DFT results

Crystal & Space group & Case & Theory & Remark & Result \\
\hline
pyrochlore Lu₂Ti₂O₇ & Fd-3m, No. 227 & - & DFT-PBEsol & - & hole effective mass (harmonic mean over directions) 1.151 m₀ \\
monoclinic Cr₃Se₄ & C2/m, No. 12 & - & DFT-PBEsol & doubtful: it includes the strain energy of another functional's geometry & formation enthalpy -0.42 eV per atom \\
Zr₂As₂ClBr & - & two-dimensional crystal & DFT-PBE & doubtful & electron affinity (EA) 3.90 eV \\
AlGaO₃ & R3c, No. 161 & +3.6% (0001) biaxial strain, out-of-plane dimension fixed & DFT (LDA) & - & electron band mass 0.31 m₀ \\
Pb₂Si₂S₄TeSe₃ & - & two-dimensional crystal & DFT-PBE & - & mean distance to the closest neighbouring atom 2.390 Å; z_max − z_min of the atomic positions 4.906 Å; a 7.108 Å; b-axis lattice constant 14.97 Å; average nearest-neighbor distance at the 6-coordinate Pb site 3.044 Å \\
Si₂CGe & I-42d, No. 122 & - & PET-MAD-S 1.6+D3(BJ) (machine-learned potential) & - & cell volume per atom 14.7 Å³ per atom \\
MgGeN₂ & P3m1, No. 156 & - & DFT-r2SCAN & without LO-TO splitting & highest optical phonon frequency at Γ 837 cm-1 \\
InGa₃Al₂As₆ & P3m1, No. 156 & - & DFT-PBEsol & - & density 4.842 g/cm^3; mean distance to the closest neighbouring atom 2.464 Å; a 4.058 Å; c-axis length 19.90 Å; average nearest-neighbor distance at the 4-coordinate As site 2.487 Å \\